compound, case, theory, remark, result
bare GaAs(111)A(2×2) slab, "reaction CBr4(g) → CBr3* + Br* (dissociative adsorption; CBr3 goes to the As atom and Br to the Ga atom) at two bonded surface atoms (bare Ga and bare As), in-plane supercell area 1.66 nm²", transition-state theory on RPBE//r²SCAN+rVV10, r2SCAN+rVV10 missed its lab check on barriers, "log rate (base 10, s⁻¹ per free site) with the gas at 1 Torr as the initial state, at 400 °C -2.3; log rate (base 10, s⁻¹ per free site) with the gas at 1 Torr as the initial state, at 550 °C -1.5; log rate (base 10, s⁻¹ per free site) with the gas at 1 Torr as the initial state, at 700 °C -0.9"
reaction in which aqueous peracetic acid oxidizes the silicon–hydrogen bond of the Si(GeH3)(SiH3)(OH)-H cluster model for SiGe, "stepwise oxidation mechanism, 3 additional explicit waters, etchant concentration 1 mol/L", ωB97M-V/SMD//B3LYP-D4, this method missed its lab check, "G_rel of the reactant complex (RC) at 25 °C, with the infinitely separated reactants set to zero 17.4 kJ mol⁻¹; free energy of intermediate 1 (adduct) at 25 °C with respect to the separated reactants 71.0 kJ mol⁻¹; relative Gibbs energy of the adduct INT2 (25 °C, separated reactants as zero) 31.9 kJ mol⁻¹; Gibbs energy of the third transition state relative to the separated reactants (H-O forms, Si-H breaks, O-O breaks and 3 H transfers, 25 °C) 101.9 kJ/mol; ΔG of the product complex vs. separated reactants (25 °C) -427.8 kJ mol⁻¹"
"Y–Ga co-doped polar o-phase Hf0.5Zr0.5O2 (Pca2_1) with Y on 6.25% and Ga on 6.25% of cation sites, compensated by vacancies on 3.12% of O sites", "stress-free, one Hf14Zr14Y2Ga2O62 SQS, homogeneous ferroelectric reversal, oxygen shifting across the cation planes via the Pbcm phase", HSE06 on r²SCAN+rVV10 geometries, -, calculated band-gap energy (at the transition state) 5.18 eV
hydroxylated monoclinic ZrO2(-111) with 4.5 bridging OH nm⁻², "reaction Ru(tmm)(CO)3 → Ru(tmm)(CO)2* + CO (Ru(tmm)(CO)3 = tricarbonyl(trimethylenemethane)ruthenium) at a full inhibitor layer of aniline (bound by aniline + OH* → C6H6N* + H2O; 2.3 per nm²), less one molecule per cell,, 1.33 nm² periodic slab, gas held at 10 Pa", transition-state theory on optB88-vdW//r²SCAN+rVV10, not checked against measurements; an unconfirmed saddle; with estimated vibrations, "log10 of the site-normalised net rate (s⁻¹) at 150 °C, parallel reactions not considered -8.9; log10 of the site-normalised net rate (s⁻¹) at 250 °C, parallel reactions not considered -7.0; log10 of the site-normalised net rate (s⁻¹) at 350 °C, parallel reactions not considered -5.8"
"hydroxylated monoclinic HfO2(-111) surface (2.3 terminal OH/nm², 2.3 bridging OH/nm²)", "Ti atom (in C9H21O3Ti; bonded to 3 O, and to 2 O of the surface) of the adsorbed product of the step O-H* + Ti(OiPr)4 → O-Ti(OiPr)3* + iPrOH, coverage 0.76 × 10¹⁴ cm⁻²", PBEsol ΔSCF on r²SCAN+rVV10 geometries, not checked against measurements; the product may have lower forms; less sure for a transition metal in a compound, core-level Ti 2p3/2 binding-energy shift (relative to Ti bonded to 4 O in gaseous Ti(OiPr)4) 0.11 eV
WCl6* + SiH3* → WCl5* + SiH3Cl* on tetragonal WSi2(112) (Si termination), -, harmonic transition-state theory on RPBE//rev-vdW-DF2, "no saddle, as the path falls straight to the products", "log₁₀(k_1/s⁻¹), forward step, per site with θ = 1 for each adsorbed reactant, T = 200 °C 7.9; log₁₀(k_1/s⁻¹), forward step, per site with θ = 1 for each adsorbed reactant, T = 300 °C 8.4; log₁₀(k_1/s⁻¹), forward step, per site with θ = 1 for each adsorbed reactant, T = 400 °C 8.7; log10 of the site-normalized backward rate constant in s⁻¹ at unit coverages, 300 °C 10.6"
Rh(cyclo[CCHCHCHCH])(cod) adsorbed on Rh(111), "cod: 1,5-cyclooctadiene", r²SCAN+rVV10//rev-vdW-DF2, the same calculation in rev-vdW-DF2 missed its lab check; the slab's lower magnetic state isn't used, "formation energy relative to Rh(s), CH4(g) and H2(g) 12.23 eV"
an isolated pair of neutral Fe and La atoms, "lowest electronic state found, spin-unrestricted", scalar-relativistic r²SCAN, "spin-contaminated, so the true ground state's may differ", net number of unpaired spins at a separation of 2 Å 1
an isolated pair of neutral B and Hf atoms, "lowest electronic state found, spin-unrestricted", scalar-relativistic r²SCAN, -, ⟨S²⟩ at 1.6 Å 0.79; ⟨S²⟩ at 1.8 Å 3.77
a-Al2O3 with an OH site density of 7.2 sites/nm², "full inhibitor layer of octylphosphonic acid (bound by OctPO3H2 → OctPO3H2*), A = 1.11 nm², θ = 4.5 molecules nm⁻²", transition-state theory on optB88-vdW//r²SCAN+rVV10, r2SCAN+rVV10 missed its lab check on layers' densities and losses; one patch of a glass that a learned potential made; some protons have moved; the slab has a lower form, decadic logarithm of the molecular desorption rate constant in s⁻¹ at 150 °C -5.6; decadic logarithm of the molecular desorption rate constant in s⁻¹ at 250 °C -0.2; decadic logarithm of the molecular desorption rate constant in s⁻¹ at 350 °C 3.5; decadic logarithm of the molecular desorption rate constant in s⁻¹ at 450 °C 6.1
elementary step CH3C(CH3)N* + O* → CH3C(CH2)N* + OH* on Mo(110), -, harmonic transition-state theory on r²SCAN+rVV10//rev-vdW-DF2, the same calculation in rev-vdW-DF2 missed its lab check on barriers, "log₁₀(k_1/s⁻¹), forward step, per site with θ = 1 for each adsorbed reactant, T = 200 °C -0.4; log₁₀(k_1/s⁻¹), forward step, per site with θ = 1 for each adsorbed reactant, T = 300 °C 1.9; log₁₀(k_1/s⁻¹), forward step, per site with θ = 1 for each adsorbed reactant, T = 400 °C 3.5; log10 of the site-normalized backward rate constant in s⁻¹ at unit coverages, 300 °C 5.8"
O vacancy in a stack of amorphous HfO2 sandwiched between TiN(001) electrodes, "in the a-HfO2 dielectric, 9.2 Å from the terminating plane of the electrode at interface 1, first shell of 3 Hf, density per area 8.6×10¹³ cm⁻²", HSE06, one site in one model, defect charge q for the Fermi level at that of the electrode 2 e; Bader electrons gained by the electrode from the defect 1.08; smallest Hf-Hf separation across the vacancy 3.29 angstrom
α-cristobalite SiO2 cut along the (101) plane and hydroxylated to 4.9 Q³ Si–OH groups per nm², "etch step (*CH2)(*O)2SiF + HF(g) + HF(g) → (*CH2)(*O)SiF2 + *OH + HF(g) (HF breaking the Si-O back bond, with a second HF as the proton's relay; CH2 in place of one of the site's O neighbours), A_cell = 1.63 nm²", RPBE//r²SCAN+rVV10, r2SCAN+rVV10 missed its lab check on barriers; a higher saddle may lie on the way, reaction barrier measured from the adsorbed initial state 1.87 eV; energy of the transition state with respect to the infinitely separated reactants 1.17 eV; reverse barrier from the adsorbed products 0.96 eV
gas-phase dissociative ionization e⁻ + IrMe3 → IrMe2⁺ + CH3 + 2 e⁻, -, B2GP-PLYP-D3(BJ)//ωB97X-D3(BJ), "not checked against measurements; includes a large, rough spin-orbit shift", thermochemical threshold E_th(0 K) 10.62 eV
bare Cu(111) surface, "reaction Hf(NO3)4 → HfN4O12* (with its ring open) at a full inhibitor layer of aniline (bound by aniline → C6H6N* + ½ H2; 5.4 per nm²), less one molecule per cell,, 1.48 nm² periodic slab, gas held at 10 Pa", transition-state theory on rev-vdW-DF2//r²SCAN+rVV10, "not checked against measurements; from a constrained structure, not a true saddle; the product can fall back, so it assumes a further step that takes 1 s; the top may be a constrained point on the way into the layer; with estimated vibrations", "log10 of the site-normalised net rate (s⁻¹) at 150 °C, parallel reactions not considered -21.2; log10 of the site-normalised net rate (s⁻¹) at 250 °C, parallel reactions not considered -17.2; log10 of the site-normalised net rate (s⁻¹) at 350 °C, parallel reactions not considered -15.3"
AlHCl adsorbed on Ni(111), -, RPBE//rev-vdW-DF2, "the same calculation in rev-vdW-DF2 missed its lab check; some starts fell apart, so it may be short-lived", formation energy using bulk aluminum and the gas-phase HCl molecule as references -1.54 eV